Compound, Symmetry, Case, Functional, Wave-like tunneling fraction of the lattice thermal conductivity at 300 K from the Boltzmann transport equation in r2SCAN with the mass of one element altered [%], "Γ_4ph/Γ_total of heat-carrying phonons at 300 K (r2SCAN, BTE, mass of one element changed) [%]", "Mean free path above which phonons carry half of the heat at 300 K (Boltzmann transport equation, r²SCAN, altered mass for one element) [nm]", "κL along a at 300 K (BTE, r2SCAN, one element's mass modified) [W/(m·K)]", "b-axis lattice thermal conductivity at 300 K (BTE, r2SCAN) with the atomic mass of one element changed [W/(m·K)]", "Lattice thermal conductivity along the c axis at 300 K (BTE, r2SCAN, one element's mass modified) [W/(m·K)]"
Pt2CuS4, #10, "temperature: 300, mass of: Cu, mass: 254.0", "Boltzmann equation in r²SCAN, with Cu's mass set to 254", 3.00, 8.0, 60.6, 5.02, 4.16, 3.75